Relaxed structures from a DFT study of these cases:
- an O vacancy with added S near the interface of amorphous SiO2 on amorphous InGaZnO4
- an O vacancy near the interface of amorphous SiO2 on amorphous InGaZnO4

They can include metastable forms and reference structures, such as a clean host or a free molecule. Learned potentials proposed many of the starting structures, and made any amorphous part.

A periodic cell (Ga20In20O149SSi35Zn20, charge +3, net moment 1 μB), relaxed in r2SCAN:
245
Lattice="11 0 0 0 11 0 0 0 26.3236" pbc="T T T"
Si 9.327 10.091 0.127
O 4.717 10.234 0.13
O 7.633 9.957 0.228
O 6.722 1.866 0.404
O 9.796 0.541 0.522
Zn 0.478 5.738 0.529
O 1.561 7.438 0.536
Zn 8.833 2.124 0.569
O 4.654 3.729 0.563
Ga 6.262 0.138 0.719
O 2.141 2.48 0.735
O 2.058 10.379 0.849
In 5.409 5.767 0.869
O 9.573 5.974 0.964
O 6.629 7.447 1.152
O 10.024 9.023 1.172
In 8.643 7.539 1.798
Zn 3.007 3.848 1.935
Ga 0.899 8.725 1.868
O 9.044 3.206 2.15
In 1.849 0.995 2.193
O 1.062 4.709 2.188
O 6 10.789 2.492
O 4.272 5.41 2.636
Zn 4.558 9.391 2.621
Ga 10.667 3.602 2.841
O 2.688 8.46 2.837
O 5.942 2.837 3.1
O 10.947 7.511 3.11
O 0.692 10.24 3.212
O 0.483 2.046 3.404
O 3.168 2.529 3.445
Zn 7.812 2.489 3.395
O 3.471 10.933 3.367
O 8.116 8.509 3.584
Ga 5.494 4.491 3.739
Zn 3.652 6.973 3.667
Zn 0.764 5.901 3.803
Zn 7.409 10.281 3.75
O 6.988 5.562 3.886
In 5.013 1.211 3.986
O 8.543 0.808 4.125
Ga 2.236 9.816 4.148
O 5.088 8.235 4.258
O 10.289 4.563 4.45
In 10.605 0.598 4.65
Zn 6.808 7.381 4.609
In 9.854 8.198 4.757
O 2.372 6.19 4.927
Ga 2.505 2.211 5.136
O 6.202 10.89 5.267
O 7.225 2.999 5.442
O 4.745 4.657 5.439
In 8.307 4.832 5.402
O 1.687 0.579 5.492
O 2.599 9.059 5.755
O 10.035 9.939 5.82
O 8.495 6.883 5.856
Zn 5.037 9.381 5.929
O 4.224 1.861 5.97
O 1.779 3.587 6.135
O 0.083 7.142 6.116
In 7.892 1.107 6.222
Zn 10.831 3.659 6.18
O 10.008 1.874 6.294
Ga 3.072 4.959 6.277
Ga 1.841 7.497 6.306
Ga 5.551 3.362 6.608
O 6.247 8.133 6.944
O 9.492 4.718 7.286
In 2.084 10.6 7.32
O 6.771 4.709 7.363
Ga 9.824 6.615 7.405
O 2.728 6.396 7.483
Zn 5.97 6.395 7.515
O 6.173 1.847 7.628
O 4.224 10.117 7.643
Zn 10.319 9.66 7.71
Ga 4.593 0.935 7.796
O 3.934 3.978 7.752
O 7.808 10.741 7.896
Ga 7.488 8.929 8.046
O 1.344 8.8 8.18
Zn 10.424 1.76 8.265
O 9.163 8.19 8.252
O 0.35 0.114 8.487
O 2.882 1.342 8.512
O 8.58 2.227 8.633
Ga 2.554 3.168 8.647
Ga 7.881 3.937 8.646
O 0.101 6.242 8.808
O 0.703 3.295 8.887
Ga 7.119 1.036 9.174
S 4.588 5.994 9.3
In 1.856 7.147 9.301
Ga 10.689 4.673 9.613
O 5.2 0.568 9.724
O 3.981 7.401 9.832
O 6.828 8.857 9.803
O 8.866 4.945 9.902
In 4.813 9.469 9.898
O 6.609 3.347 9.957
Zn 0.971 9.831 10.045
O 3.288 3.277 10.467
In 3.294 1.16 10.833
O 2.915 10.116 10.784
O 7.723 0.517 10.87
O 10.329 10.296 10.929
Zn 5.12 4.094 11.014
O 1.366 8.075 11.125
In 8.398 9.494 11.101
O 6.333 6.027 11.211
O 0.392 4.977 11.328
O 9.797 2.492 11.41
Ga 8.118 5.764 11.397
In 7.749 2.529 11.519
Zn 1.784 3.671 11.638
Ga 10.598 0.906 11.807
O 9.044 7.326 11.781
O 1.328 1.661 11.864
O 4.845 8.591 12.123
O 5.817 2.689 12.425
In 0.252 6.89 12.41
Ga 5.391 6.832 12.515
Zn 10.181 3.932 12.697
O 8.091 4.377 12.68
In 2.707 8.956 12.754
O 4.349 5.397 12.873
O 3.641 1.234 12.959
O 7.665 9.423 13.177
O 9.962 0.132 13.439
O 6.019 0.247 13.448
O 2.223 6.839 13.378
Si 5.121 1.607 13.488
O 2.231 4.069 13.49
Ga 5.766 9.405 13.596
Zn 8.757 7.926 13.691
O 10.617 8.483 13.731
O 1.445 10.374 13.748
Si 3.007 5.456 13.848
O 10.308 5.609 13.762
Zn 7.983 0.208 13.988
In 1.867 1.901 14.029
O 10.837 2.725 14.138
O 6.264 7.447 14.105
Si 10.924 10.007 14.178
O 8.224 2.098 14.316
In 6.762 3.665 14.377
O 4.097 9.317 14.515
O 5.208 2.387 14.862
Si 9.581 2.586 15.128
Si 9.732 5.559 15.256
O 8.493 6.699 15.252
O 3.415 5.585 15.403
O 6.315 5.197 15.535
Si 6.82 6.677 15.473
O 9.071 4.099 15.568
O 10.443 10.124 15.733
O 2.083 2.112 15.996
Si 4.06 9.789 16.1
O 5.479 10.582 16.214
O 10.89 5.881 16.275
O 9.88 1.625 16.37
O 2.76 10.653 16.433
O 7.974 10.879 16.426
Si 9.586 0.065 16.735
O 6.471 7.537 16.767
Si 3.56 5.114 16.958
O 4.385 3.749 17.062
O 4.113 8.575 17.138
Si 6.557 0.227 17.237
Si 2.462 1.09 17.167
O 6.324 1.821 17.38
O 2.053 4.987 17.555
Si 0.557 5.575 17.717
O 4.432 6.158 17.85
Si 5.189 7.568 17.802
O 3.804 1.441 18.02
Si 4.972 2.56 17.962
O 1.263 0.962 18.233
O 9.95 10.754 18.255
O 0.589 7.039 18.387
O 10.592 4.551 18.514
O 6.517 10.547 18.694
Si 10.944 0.73 19.121
O 5.806 8.085 19.207
O 10.068 2.075 19.324
O 5.395 3.133 19.413
O 2.655 8.083 19.682
Si 10.348 3.587 19.798
Si 1.195 7.397 19.828
Si 5.923 9.589 19.866
O 4.4 9.946 20.293
O 3.139 4.021 20.383
O 0.34 0.067 20.52
O 1.35 6.021 20.643
O 0.227 8.433 20.595
O 0.681 3.501 20.689
Si 4.715 3.872 20.669
O 9.126 4.148 20.719
O 5.262 5.386 20.882
Si 3.394 8.845 20.915
Si 1.806 4.552 21.106
O 6.775 9.717 21.222
Si 0.682 9.767 21.407
O 4.131 7.699 21.807
O 2.262 9.636 21.754
O 4.954 3.013 22.014
Si 5.055 6.408 22.119
Si 8.836 3.962 22.302
O 7.529 3.061 22.541
O 6.535 6.931 22.459
O 1.986 4.638 22.699
Si 6.79 10.352 22.742
O 6.1 0.816 22.775
O 10.892 9.854 22.791
O 8.958 8.039 22.87
Si 6.107 2.408 22.968
O 10.172 3.373 22.991
O 8.596 5.398 23.095
O 8.368 10.605 23.058
Si 7.911 6.886 23.258
O 4.408 5.556 23.372
Si 9.471 9.491 23.421
O 6.123 9.39 23.843
Si 2.958 5.014 23.914
O 5.754 2.804 24.506
Si 10.588 3.37 24.56
O 2.362 6.291 24.74
O 0.755 2.282 24.808
O 2.99 3.653 24.815
O 7.627 6.938 24.868
O 9.688 9.455 25.014
O 2.805 9.049 25.094
O 2.997 0.873 25.175
O 10.931 4.857 25.161
O 9.145 3.108 25.299
Si 2.253 2.327 25.433
In 8.727 5.209 25.591
In 6.198 8.434 25.621
Si 2.749 7.531 25.709
Si 3.123 10.422 25.927
Si 5.946 3.174 26.064
O 4.312 7.262 26.176
O 6.881 4.516 26.26

A periodic cell (Ga20In20O149SSi35Zn20, charge +2), relaxed in r2SCAN:
245
Lattice="11 0 0 0 11 0 0 0 26.3236" pbc="T T T"
Si 9.338 10.052 0.139
O 4.746 10.227 0.071
O 7.645 9.928 0.197
O 6.739 1.839 0.369
O 9.799 0.503 0.543
O 1.54 7.414 0.493
Zn 8.842 2.094 0.562
O 4.666 3.687 0.559
Zn 0.446 5.713 0.579
Ga 6.285 0.113 0.708
O 2.159 2.447 0.718
O 2.086 10.365 0.784
In 5.394 5.748 0.855
O 9.532 5.942 0.973
O 6.591 7.446 1.154
O 10.005 8.97 1.185
In 8.602 7.507 1.816
Zn 2.99 3.81 1.944
Ga 0.908 8.643 1.866
In 1.868 0.933 2.157
O 9.047 3.112 2.186
O 1.042 4.639 2.193
O 6.045 10.716 2.469
O 4.282 5.334 2.614
Zn 4.608 9.296 2.605
O 2.716 8.384 2.788
Ga 10.681 3.506 2.856
O 5.994 2.731 3.103
O 10.988 7.395 3.06
O 0.74 10.17 3.131
O 3.493 10.868 3.278
O 0.508 1.954 3.405
Zn 7.854 2.336 3.44
O 3.172 2.491 3.451
O 8.168 8.433 3.638
Ga 5.516 4.399 3.684
Zn 3.665 6.909 3.663
Zn 7.381 10.164 3.807
O 6.978 5.506 3.884
Zn 0.764 5.805 3.873
In 5.026 1.109 3.96
Ga 2.271 9.752 4.108
O 8.574 0.66 4.192
O 5.134 8.135 4.19
O 10.31 4.418 4.489
In 10.649 0.466 4.629
Zn 6.838 7.319 4.73
In 9.961 8.062 4.744
O 2.419 6.036 4.882
Ga 2.531 2.108 5.13
O 6.144 10.774 5.253
O 1.762 0.46 5.43
O 4.759 4.466 5.381
In 8.303 4.776 5.355
O 7.279 2.901 5.47
O 2.745 8.937 5.66
O 8.592 6.809 5.811
O 10.6 9.7 5.761
O 4.245 1.756 5.929
Zn 4.986 9.244 5.92
O 0.215 6.851 6.032
Zn 10.805 3.504 6.224
Ga 3.139 4.857 6.207
In 7.92 1.022 6.294
O 10.103 1.695 6.308
O 1.827 3.445 6.292
Ga 1.949 7.409 6.366
Ga 5.606 3.226 6.559
O 6.187 7.888 6.867
O 9.415 4.607 7.242
In 1.996 10.379 7.249
O 3.214 6.356 7.33
O 6.632 4.659 7.385
Ga 9.925 6.483 7.365
Zn 5.4 6.248 7.49
O 8.191 10.35 7.481
O 6.146 1.63 7.589
Zn 10.058 9.624 7.63
Ga 4.493 0.821 7.723
O 4.214 9.989 7.68
O 3.982 3.741 7.78
Ga 7.48 8.694 7.926
O 1.485 8.469 7.973
O 2.745 1.184 8.341
Zn 10.354 1.513 8.312
O 9.171 7.942 8.261
Ga 2.334 2.982 8.356
O 8.504 2.119 8.468
Ga 7.968 3.942 8.507
O 0.322 10.837 8.488
O 0.289 5.934 8.646
O 0.527 3.095 8.831
Ga 6.883 1.343 9.344
In 1.895 6.978 9.319
O 5.053 5.881 9.385
Zn 4.875 3.925 9.618
O 6.823 9.139 9.615
O 5.048 0.651 9.727
Ga 10.684 4.531 9.669
O 6.643 3.231 9.843
O 8.863 4.941 9.859
In 4.76 9.483 9.876
Zn 0.88 9.805 10.125
O 3.117 3.249 10.217
S 4.142 6.886 10.238
In 3.219 1.202 10.836
O 2.846 10.167 10.783
O 7.635 0.659 10.891
O 10.244 10.454 10.923
In 8.309 9.608 11.043
O 1.36 8.131 11.069
O 0.438 5.004 11.314
Ga 8.202 5.943 11.327
O 6.695 6.867 11.288
O 9.761 2.624 11.364
Zn 1.914 3.793 11.625
In 7.716 2.662 11.667
O 9.29 7.413 11.723
Ga 10.566 1.039 11.823
O 1.305 1.778 11.875
O 4.817 8.787 12.215
O 5.78 2.649 12.413
In 0.333 6.964 12.425
Ga 5.424 6.981 12.499
O 7.989 4.575 12.606
Zn 10.193 4.041 12.686
In 2.731 9.114 12.797
O 3.623 1.196 12.949
O 7.678 9.522 13.116
O 4.653 5.482 13.208
O 2.376 6.886 13.293
O 9.955 0.234 13.447
Si 5.081 1.639 13.516
O 2.389 4.152 13.456
Zn 8.8 8.025 13.587
O 6.003 0.301 13.654
Ga 5.769 9.47 13.708
O 10.356 5.687 13.756
O 10.68 8.575 13.755
O 1.437 10.515 13.774
Zn 7.977 0.346 13.929
Si 3.138 5.541 13.896
In 1.858 1.973 14.018
O 10.799 2.806 14.106
In 6.331 4.006 14.098
O 8.146 2.284 14.164
O 6.254 7.625 14.22
Si 10.918 10.111 14.19
O 4.035 9.387 14.594
O 5.032 2.546 14.818
Si 9.477 2.714 15.049
Si 9.747 5.663 15.246
O 8.542 6.843 15.22
O 3.345 5.687 15.488
Si 6.877 6.805 15.518
O 9.102 4.219 15.567
O 6.429 5.303 15.594
O 10.421 10.229 15.737
O 2.06 2.139 15.988
Si 4.006 9.826 16.174
O 9.746 1.726 16.291
O 10.909 5.99 16.274
O 5.41 10.633 16.297
O 7.923 10.918 16.434
O 2.703 10.67 16.553
Si 9.528 0.172 16.704
O 6.525 7.594 16.865
Si 3.539 5.188 17.022
O 4.365 3.824 17.074
Si 2.429 1.155 17.191
O 4.112 8.591 17.186
Si 6.528 0.278 17.261
O 6.295 1.872 17.375
O 2.036 5.048 17.631
Si 0.538 5.652 17.721
Si 5.21 7.61 17.849
O 4.442 6.203 17.919
O 3.771 1.525 18.036
Si 4.957 2.623 17.953
O 9.912 10.869 18.225
O 1.225 1.099 18.259
O 0.581 7.105 18.417
O 10.551 4.635 18.508
O 6.513 10.615 18.734
Si 10.901 0.816 19.118
O 10.014 2.151 19.346
O 5.799 8.139 19.265
O 5.406 3.189 19.404
O 2.657 8.151 19.708
Si 10.32 3.666 19.787
Si 1.204 7.449 19.85
Si 5.93 9.646 19.898
O 3.139 4.04 20.372
O 4.414 10.008 20.353
O 0.301 0.111 20.501
O 0.227 8.472 20.621
O 0.666 3.565 20.657
Si 4.717 3.914 20.659
O 9.121 4.234 20.736
O 1.383 6.074 20.666
O 5.239 5.436 20.877
Si 3.393 8.906 20.946
Si 1.811 4.585 21.09
O 6.807 9.757 21.241
Si 0.666 9.827 21.403
O 4.116 7.746 21.84
O 2.248 9.71 21.761
O 4.969 3.049 22
Si 5.043 6.447 22.122
Si 8.84 3.995 22.309
O 7.542 3.077 22.531
O 6.532 6.95 22.46
O 1.993 4.62 22.685
O 6.099 0.84 22.777
O 10.87 9.914 22.784
Si 6.787 10.373 22.765
O 8.954 8.062 22.879
Si 6.114 2.433 22.955
O 10.177 3.4 22.992
O 8.588 5.417 23.127
O 8.354 10.623 23.131
Si 7.902 6.912 23.27
O 4.407 5.571 23.365
Si 9.474 9.51 23.442
O 6.096 9.398 23.835
Si 2.959 5.013 23.898
O 5.765 2.829 24.491
Si 10.597 3.373 24.562
O 2.346 6.294 24.696
O 0.769 2.286 24.793
O 2.998 3.659 24.809
O 7.613 6.956 24.878
O 9.738 9.438 25.025
O 3.019 0.872 25.127
O 2.825 9.032 25.051
O 10.93 4.856 25.176
O 9.157 3.094 25.301
Si 2.271 2.319 25.416
In 8.722 5.205 25.577
In 6.168 8.436 25.617
Si 2.736 7.52 25.678
Si 3.148 10.414 25.877
Si 5.959 3.157 26.057
O 4.294 7.235 26.156
O 6.885 4.505 26.262

A periodic cell (Ga20In20O149SSi35Zn20, charge +3, net moment 1 μB), relaxed in r2SCAN:
245
Lattice="11 0 0 0 11 0 0 0 26.3236" pbc="T T T"
O 4.718 10.306 0.03
Si 9.305 10.142 0.143
O 7.644 10.128 0.208
O 6.681 1.905 0.433
Zn 0.393 5.74 0.523
O 1.545 7.455 0.528
O 9.917 0.579 0.624
Zn 8.729 2.147 0.582
O 4.575 3.701 0.61
O 2.044 2.43 0.741
O 1.952 10.351 0.681
Ga 6.189 0.189 0.778
In 5.34 5.801 0.867
O 9.463 6.029 0.903
O 9.938 9.04 1.17
O 6.452 7.678 1.258
In 0.881 0.845 1.595
Ga 0.787 8.678 1.781
In 8.565 7.521 1.871
Zn 2.877 3.76 2.026
O 0.935 4.665 2.104
O 8.996 3.121 2.194
Zn 5.244 8.848 2.472
O 6.04 10.681 2.535
O 3.239 8.668 2.591
O 4.376 5.461 2.66
Ga 10.625 3.542 2.871
O 10.961 7.456 3
O 0.816 10.136 3.059
O 5.894 2.743 3.2
O 0.469 1.94 3.306
Zn 7.826 2.405 3.511
O 3.254 0.606 3.619
Zn 3.75 7.082 3.619
O 8.199 8.435 3.673
Ga 5.52 4.463 3.759
Zn 0.701 5.834 3.758
Ga 2.547 9.893 3.796
O 7.053 5.487 3.939
Zn 7.506 10.184 3.868
O 2.927 3.524 3.987
In 5.216 1.014 4.108
O 8.62 0.704 4.191
O 5.283 8.116 4.35
O 10.303 4.454 4.48
O 2.366 6.256 4.641
In 10.685 0.522 4.729
In 10.017 8.085 4.779
Ga 2.6 1.969 4.877
Zn 6.924 7.283 4.905
O 6.272 10.737 5.37
O 7.344 2.861 5.469
In 8.307 4.815 5.505
O 2.674 9.048 5.456
O 4.874 4.617 5.55
Ga 2.998 4.771 5.569
O 1.563 0.762 5.726
O 10.533 9.75 5.813
O 8.635 6.867 5.874
O 4.245 1.924 6
O 0.26 6.873 6.022
Zn 5.046 9.212 6.026
Zn 10.765 3.509 6.189
Ga 2.031 7.415 6.275
In 7.948 0.982 6.401
O 10.032 1.723 6.376
O 1.768 3.536 6.359
Ga 5.778 3.253 6.522
O 6.123 7.793 7.041
O 3.182 6.122 7.09
In 1.962 10.326 7.15
O 9.517 4.635 7.303
O 6.788 4.667 7.359
Ga 10.05 6.502 7.422
Zn 5.2 6.118 7.466
O 6.101 1.716 7.637
O 4.147 10.109 7.611
Ga 4.432 0.935 7.749
Zn 9.989 9.638 7.687
O 8.1 10.301 7.652
O 1.7 8.407 7.896
Ga 1.914 2.943 8.088
Ga 7.468 8.565 8.061
O 9.223 7.922 8.331
Zn 10.275 1.43 8.396
O 2.781 1.408 8.544
O 8.449 2.083 8.475
O 0.356 10.791 8.485
Ga 7.956 3.92 8.614
O 4.605 4.438 8.636
O 0.416 5.963 8.683
O 0.342 3.002 9.008
S 3.215 4.45 9.257
In 2.113 6.995 9.335
Ga 6.827 1.372 9.387
O 5.029 0.627 9.738
Ga 10.674 4.609 9.658
O 4.099 7.41 9.847
O 6.786 8.887 9.772
In 4.707 9.472 9.793
O 8.872 4.947 9.889
O 6.746 3.192 10.014
Zn 0.908 9.771 10.12
O 3.439 3.567 10.627
In 3.202 1.191 10.811
O 2.813 10.156 10.814
O 7.62 0.59 10.859
O 6.28 5.894 10.886
O 10.289 10.433 10.948
O 1.299 8.05 11.006
In 8.344 9.601 11.022
Zn 5.412 4.138 11.17
O 0.378 5.021 11.339
Ga 8.042 5.813 11.344
O 9.83 2.551 11.445
Ga 4.918 6.945 11.477
In 7.829 2.48 11.752
Zn 1.751 3.778 11.76
O 8.975 7.341 11.753
Ga 10.649 0.981 11.88
O 1.371 1.801 11.865
O 4.842 8.708 12.07
In 0.176 6.999 12.381
O 5.85 2.698 12.48
Zn 10.144 4.047 12.699
O 8.028 4.461 12.671
O 4.322 5.666 12.684
In 2.72 9.042 12.782
O 3.64 1.335 12.956
O 7.694 9.563 13.036
O 2.174 6.966 13.374
O 5.973 0.242 13.548
O 9.966 0.247 13.501
Si 5.126 1.623 13.538
O 2.343 4.191 13.528
Ga 5.809 9.321 13.578
Zn 8.599 7.956 13.652
O 10.501 8.558 13.691
O 1.405 10.415 13.737
Si 3.079 5.637 13.788
O 10.297 5.684 13.754
Zn 7.941 0.229 14.034
In 1.922 2.029 14.071
O 10.871 2.811 14.115
O 8.226 2.173 14.245
Si 10.884 10.049 14.177
O 6.532 7.715 14.287
In 6.748 3.777 14.456
O 4.093 9.349 14.516
O 5.217 2.451 14.889
Si 9.596 2.637 15.081
Si 9.769 5.614 15.268
O 3.52 5.705 15.351
O 8.6 6.766 15.396
O 9.086 4.142 15.544
O 6.353 5.351 15.56
Si 6.928 6.82 15.579
O 10.434 10.143 15.748
O 2.07 2.157 16.039
Si 4.069 9.821 16.093
O 10.993 5.847 16.235
O 5.452 10.663 16.235
O 9.872 1.666 16.32
O 7.958 10.938 16.404
O 2.77 10.684 16.467
Si 9.575 0.112 16.712
Si 3.628 5.19 16.902
O 4.447 3.817 17.021
O 6.58 7.561 16.955
O 4.171 8.611 17.137
Si 6.547 0.278 17.237
Si 2.467 1.123 17.192
O 6.339 1.875 17.407
O 2.126 5.011 17.509
Si 0.635 5.597 17.686
O 4.449 6.206 17.87
Si 5.221 7.611 17.854
O 3.803 1.521 18.034
Si 4.981 2.628 17.952
O 9.92 10.837 18.245
O 1.267 0.999 18.265
O 0.669 7.069 18.347
O 10.648 4.618 18.526
O 6.517 10.581 18.69
Si 10.919 0.798 19.114
O 10.056 2.155 19.318
O 5.75 8.137 19.298
O 5.386 3.209 19.413
O 2.684 8.155 19.686
Si 10.339 3.663 19.797
Si 1.23 7.449 19.797
Si 5.917 9.658 19.881
O 3.104 4.042 20.373
O 4.411 10.041 20.353
O 0.275 0.128 20.525
O 0.236 8.483 20.541
O 1.376 6.087 20.646
O 0.641 3.567 20.73
Si 4.681 3.93 20.661
O 9.11 4.237 20.723
O 5.195 5.453 20.892
Si 3.393 8.926 20.928
Si 1.79 4.604 21.102
O 6.809 9.807 21.214
Si 0.659 9.815 21.37
O 2.236 9.715 21.737
O 4.094 7.777 21.853
O 4.915 3.083 22.022
Si 5.009 6.473 22.128
Si 8.799 4.044 22.298
O 7.481 3.165 22.549
O 6.501 6.979 22.46
O 1.971 4.668 22.698
Si 6.796 10.438 22.725
O 6.096 0.895 22.777
O 10.877 9.863 22.764
Si 6.07 2.485 22.972
O 10.113 3.419 23
O 8.911 8.106 22.962
O 8.555 5.467 23.149
O 8.369 10.693 23.073
Si 7.845 6.959 23.304
O 4.377 5.617 23.393
Si 9.463 9.571 23.427
O 6.125 9.452 23.801
Si 2.926 5.061 23.912
O 5.72 2.854 24.525
Si 10.541 3.39 24.559
O 2.295 6.327 24.729
O 0.718 2.311 24.813
O 2.949 3.711 24.839
O 7.513 6.994 24.914
O 2.841 9.061 25.032
O 9.737 9.62 25.019
O 2.975 0.925 25.131
O 10.854 4.881 25.154
O 9.108 3.09 25.316
Si 2.231 2.37 25.43
In 8.648 5.216 25.545
In 6.087 8.529 25.579
Si 2.726 7.562 25.678
Si 3.113 10.458 25.859
Si 5.868 3.199 26.093
O 4.294 7.262 26.109
O 6.804 4.554 26.29

A periodic cell (Ga20In20O149SSi35Zn20, charge +4), relaxed in r2SCAN:
245
Lattice="11 0 0 0 11 0 0 0 26.3236" pbc="T T T"
Si 9.383 10.078 0.15
O 7.716 9.988 0.292
O 4.678 10.179 0.289
O 6.743 1.811 0.393
Zn 0.583 5.639 0.437
O 9.928 0.535 0.647
Zn 8.773 2.12 0.593
O 4.638 3.639 0.617
O 1.657 7.348 0.582
O 1.993 2.354 0.671
Ga 6.267 0.103 0.781
O 1.946 10.254 0.756
In 5.458 5.677 0.945
O 9.674 5.869 0.894
O 10.131 8.995 1.118
O 6.748 7.354 1.317
In 0.87 0.808 1.613
In 8.889 7.454 1.805
Zn 2.901 3.622 1.922
Ga 0.971 8.629 1.894
O 9.073 3.188 2.157
O 1.098 4.696 2.163
O 6.082 10.738 2.541
O 4.28 5.52 2.649
Zn 4.444 9.535 2.557
Ga 10.703 3.625 2.822
O 2.64 8.554 2.856
O 5.965 2.754 3.11
O 10.892 7.449 3.108
O 0.601 10.247 3.153
O 0.526 2.031 3.273
O 3.499 0.089 3.371
Zn 7.816 2.483 3.407
O 8.159 8.428 3.532
Zn 6.533 7.264 3.562
O 3.402 3.099 3.72
Zn 3.568 7.042 3.689
Ga 5.21 4.318 3.751
O 6.889 5.399 3.783
Zn 0.847 5.896 3.818
Zn 7.51 10.227 3.789
O 8.587 0.82 4.098
In 5.124 1.133 4.052
O 5.048 8.31 4.14
Ga 2.21 10.04 4.111
O 10.384 4.533 4.462
In 10.636 0.63 4.647
In 9.798 8.139 4.831
O 2.386 6.192 4.996
Ga 2.603 2.251 5.119
In 8.379 4.806 5.207
O 6.331 10.851 5.305
O 1.712 0.646 5.436
O 7.298 3.012 5.47
O 4.856 4.753 5.544
O 2.451 9.094 5.671
O 9.972 9.948 5.766
Zn 5.169 9.33 5.898
O 4.289 1.857 5.966
O 8.465 6.767 5.955
O 0.083 7.119 6.145
In 7.958 1.102 6.253
O 10.081 1.873 6.272
Zn 10.885 3.666 6.272
Ga 3.187 5.008 6.337
O 1.887 3.549 6.358
Ga 1.843 7.537 6.436
Ga 5.639 3.371 6.627
Zn 6.625 6.452 6.788
O 6.169 8.193 7.12
O 9.491 4.694 7.275
In 2.074 10.527 7.271
O 6.72 4.717 7.482
O 2.858 6.392 7.528
Ga 9.878 6.587 7.478
O 6.215 1.782 7.581
O 4.244 10.108 7.58
Zn 10.004 9.824 7.694
Ga 4.585 0.925 7.751
O 4.036 3.873 7.861
O 7.953 10.715 7.956
O 1.561 8.69 8.211
Ga 7.449 8.925 8.176
Zn 10.453 1.688 8.276
O 9.14 8.154 8.268
O 0.331 -0.001 8.41
O 2.817 1.28 8.399
Ga 2.394 3.083 8.383
O 8.628 2.204 8.526
Ga 8.03 3.947 8.542
O 0.59 3.248 8.849
O 0.22 6.188 8.806
Ga 7.129 1.139 9.192
In 2.038 7.043 9.361
O 5.146 0.642 9.68
Zn 4.909 3.954 9.713
Ga 10.71 4.667 9.661
S 5.441 6.293 9.678
O 6.684 3.257 9.831
In 4.766 9.533 9.835
O 8.867 5.027 9.861
O 4.238 7.311 9.908
O 6.802 8.983 9.913
Zn 0.926 9.732 9.989
O 3.142 3.274 10.268
In 3.218 1.191 10.788
O 2.897 10.129 10.754
O 7.705 0.615 10.885
O 10.333 10.372 10.891
O 6.3 6.39 11.106
O 1.423 8.045 11.11
In 8.384 9.622 11.191
O 9.718 2.587 11.407
O 0.407 4.996 11.357
Ga 8.164 5.856 11.361
In 7.657 2.617 11.594
Zn 1.867 3.736 11.641
Ga 10.555 0.994 11.783
O 1.286 1.74 11.843
O 9.032 7.407 11.78
O 4.812 8.621 12.204
In 0.293 6.917 12.442
O 5.793 2.641 12.475
O 7.928 4.542 12.621
Zn 10.178 3.976 12.709
Ga 5.29 6.885 12.654
In 2.709 9.042 12.779
O 3.593 1.181 12.903
O 4.46 5.393 13.107
O 7.663 9.477 13.243
O 9.909 0.177 13.398
O 2.273 6.848 13.375
O 5.974 0.243 13.548
Si 5.048 1.582 13.495
O 2.248 4.099 13.498
Zn 8.758 7.962 13.72
O 10.623 8.534 13.699
Ga 5.759 9.42 13.676
O 1.412 10.448 13.736
O 10.26 5.658 13.751
Si 3.022 5.472 13.927
In 1.838 1.92 14.014
Zn 7.932 0.299 14.054
O 10.78 2.747 14.127
O 6.319 7.456 14.133
Si 10.885 10.069 14.149
O 8.132 2.225 14.284
In 6.489 3.742 14.289
O 4.072 9.3 14.58
O 5.017 2.39 14.862
Si 9.504 2.654 15.116
Si 9.743 5.6 15.279
O 8.523 6.762 15.315
O 3.332 5.613 15.499
Si 6.853 6.69 15.527
O 9.088 4.16 15.606
O 6.367 5.206 15.601
O 10.394 10.172 15.7
O 2.052 2.118 15.978
Si 4.02 9.781 16.163
O 9.794 1.662 16.34
O 10.95 5.899 16.256
O 5.441 10.566 16.289
O 7.931 10.889 16.437
O 2.718 10.652 16.469
Si 9.546 0.103 16.722
O 6.442 7.557 16.797
Si 3.531 5.119 17.037
O 4.377 3.765 17.088
Si 2.429 1.112 17.162
O 4.072 8.567 17.203
Si 6.531 0.223 17.285
O 6.292 1.817 17.408
O 2.036 4.964 17.655
Si 0.543 5.578 17.731
Si 5.169 7.568 17.845
O 4.42 6.155 17.918
O 3.763 1.459 18.028
Si 4.944 2.562 17.981
O 1.221 1.027 18.22
O 9.928 10.791 18.238
O 0.574 7.038 18.409
O 10.539 4.577 18.511
O 6.523 10.554 18.755
Si 10.916 0.765 19.113
O 5.804 8.082 19.246
O 10.026 2.097 19.345
O 5.358 3.126 19.441
O 2.646 8.051 19.72
Si 10.314 3.613 19.798
Si 1.167 7.403 19.85
Si 5.911 9.581 19.908
O 4.383 9.935 20.317
O 3.132 4.109 20.421
O 0.345 0.097 20.503
O 0.202 8.469 20.576
O 0.659 3.532 20.678
Si 4.702 3.886 20.693
O 9.094 4.176 20.732
O 1.283 6.055 20.721
O 5.32 5.373 20.928
Si 3.385 8.827 20.94
Si 1.773 4.582 21.13
O 6.725 9.668 21.297
Si 0.678 9.793 21.384
O 4.135 7.686 21.842
O 2.248 9.627 21.767
O 4.903 2.998 22.034
Si 5.062 6.396 22.152
Si 8.797 3.95 22.302
O 7.477 3.072 22.559
O 6.523 6.932 22.57
O 1.951 4.612 22.734
O 6.064 0.797 22.799
O 10.879 9.886 22.765
Si 6.765 10.338 22.798
Si 6.062 2.391 22.974
O 10.124 3.307 22.963
O 8.962 8.041 22.956
O 8.35 10.617 23.058
O 8.594 5.375 23.158
Si 7.92 6.878 23.327
O 4.398 5.513 23.38
Si 9.473 9.528 23.412
Si 2.968 4.938 23.922
O 6.159 9.421 23.983
O 5.717 2.764 24.525
Si 10.598 3.262 24.507
O 0.762 2.149 24.706
O 3.003 3.552 24.798
O 2.417 6.173 24.842
O 7.671 6.912 24.953
O 9.745 9.589 25.003
O 10.967 4.73 25.121
O 2.91 8.945 25.108
O 3.02 0.78 25.175
O 9.176 2.988 25.295
Si 2.247 2.23 25.372
In 8.749 5.106 25.566
In 6.261 8.366 25.712
Si 2.846 7.441 25.755
Si 3.125 10.338 25.941
Si 5.919 3.115 26.078
O 4.424 7.194 26.207
O 6.882 4.443 26.267
